DFT results

Compound & Case & Method & Remark & Harmonic O–H stretch wavenumber [cm^-1] & Interatomic distance of the O–H bond [Å] & Bader atomic charge of H [e] \\
\hline
hydrogen interstitial defect in a-Ga-Zn-O, Ga/Zn = 5/1 & charge +1, H bonded to an O whose Ga neighbours lie at 1.88 and 1.91 Å, next O at 1.57 Å from the H & r2SCAN meta-GGA & a learned potential made the glass; this method's wavenumbers just missed their lab check & 3030 & 0.997 & 0.65 \\
hydrogen interstitial defect in a-In-Si-O, In/Si = 5/1 & q = +1, hydroxyl site: O coordinated by In (2.16 Å), In (2.17 Å), In (2.45 Å), next O 1.78 Å away from H & r2SCAN meta-GGA & a learned potential made the glass; this method's wavenumbers just missed their lab check & 3292 & 0.988 & 0.61 \\
extra H atom placed interstitially in amorphous In-Ga-Sn-Zn oxide with In:Ga:Sn:Zn = 2:1:1:2 & H in a hydroxyl, charge state q = -1, hydroxyl O attached to Sn at 2.06 Å and to In at 2.40 Å, next O 1.85 Å from this H & r2SCAN meta-GGA & a learned potential made the glass; this method's wavenumbers just missed their lab check & 3449 & 0.978 & 0.60 \\
H_i defect in amorphous In-Sn-Zn oxide, cation ratio In:Sn:Zn = 4:1:1 & H in a hydroxyl, charge state q = -1, hydroxyl O attached to Sn at 2.08 Å and to In at 2.20 Å, next O 1.57 Å from this H & r2SCAN meta-GGA & a learned potential made the glass; this method's wavenumbers just missed their lab check & 2390 & 1.036 & 0.62 \\
interstitial H in amorphous In-Mg oxide (In:Mg = 5:1) & charge -1, as a hydroxyl whose O is bonded to In at 2.14 Å, In at 2.36 Å, with the next O 1.51 Å from H & r2SCAN meta-GGA & a learned potential made the glass; this method's wavenumbers just missed their lab check & 2778 & 1.009 & 0.61 \\
hydrogen interstitial defect in a-In-W-O, In/W = 14/1 & q = -1, hydroxyl site: O coordinated by In (2.14 Å), In (2.26 Å), In (2.62 Å), next O 1.82 Å away from H & r2SCAN meta-GGA & a learned potential made the glass; this method's wavenumbers just missed their lab check & 3547 & 0.974 & 0.60 \\